Formula	Symmetry	System	Method	Density of states within about 0.4 eV of the Fermi level [states/eV per atom]
Cu2HgSnS2Te2	Fmm2, #42	-	DFT (r2SCAN)	0.149
MgLaSi2	I4_1/amd, #141	-	HISS	0.182
Hf3C2N	P-3m1, #164	neutral nitrogen antisite on the carbon site, 54-atom supercell	hybrid DFT (HSE06)	0.133
InSnSb	P3m1, #156	substitutional gallium impurity at the tin site, with 16.7% gallium	DFT (r2SCAN)	0.360
La5GaSe4	I4/m, #87	substitutional bromine impurity at the selenium site, on 1 of 12 sublattice sites	DFT-PBEsol	0.541
IrAl3	P6_3/mmc, #194	substitutional gallium impurity at the iridium site, with 25% gallium	DFT-PBEsol	0.346
Sc5Te3	P6_3/mcm, #193	substitutional zirconium impurity at the scandium site (8-fold site), with 10% zirconium	DFT (r2SCAN)	0.763
B11 TiAu	P4/nmm, #129	substitutional bismuth impurity at the gold site, with 25% bismuth	rev-vdW-DF2	1.043